Calculated properties

Formula; Space group; Method; Result
monoclinic Ba2SnTe2Se2; P21/m; r²SCAN+rVV10; "average Bader charge of Ba 1.46 e; average Bader charge of Sn 0.98 e; average Bader charge of Te -0.89 e; average Bader charge of Se -1.06 e"
orthorhombic Li8Pr7Ge10; Cmmm; r2SCAN meta-GGA; density of states at the Fermi energy 0.14 per eV per atom
monoclinic Li3Rh2IrO6; C2/m; r²SCAN shifted to the HSE06 gap; "refractive index n for 589 nm light polarised normal to (001) 2.27; nb(589 nm) 2.68; refractive index n along [100] at λ = 589 nm 2.68"
rhombohedral SrNpBr6; R-3; r²SCAN+U; ΔEf -1.91 eV per atom
orthorhombic BaPdPtAl5; Imm2; r2SCAN meta-GGA; "C_abs/V of a small sphere in water (400–700 nm) 19 μm²/μm³; C_abs/V of a small sphere in water (700–1350 nm) 5.0 μm²/μm³"
rhombohedral NaRhSeS; R3m; HSE06 hybrid DFT; "calculated minimum direct band gap 1.95 eV; calculated band-gap energy (incl. SOC) 1.72 eV"
orthorhombic Y11Au4Al9; Cmmm; r2SCAN meta-GGA; bulk resistivity times mean free path along the axis where the product is largest 54.5 ×10⁻¹⁶ Ω m²
hexagonal Ti4Ga3; P6/mmm; r2SCAN meta-GGA; "closest Ti–Ti contact distance 2.26 Å; closest Ga–Ga contact distance 2.54 Å; nearest-neighbour Ti–Ga distance 2.84 Å"
TlBaVF6; P3m1; r²SCAN+U; local magnetic moment on V 1.53 μ_B
MgTiPd; P4/nmm; r2SCAN meta-GGA; "plasma energy ħω_p 4.52 eV; root mean square (RMS) electron velocity on the Fermi surface 4.96 ×10⁵ m/s; ρ0λ product 13.4 ×10⁻¹⁶ Ω m²; lowest plasma frequency ωp 3.39 eV; Drude plasma energy (maximum over directions) 4.99 eV; resistivity–mean free path product along the best axis 11.9 ×10⁻¹⁶ Ω m²"
monoclinic NaAg2GaF8; C2/m; r2SCAN meta-GGA; ΔE to next VB (same spin) 0.05 eV
trigonal Cs3KMg2I8; P-3m1; r²SCAN+rVV10; "nearest-neighbour Mg–I distance 2.65 Å; nearest-neighbour K–I distance 3.30 Å; nearest-neighbour Cs–I distance 3.66 Å"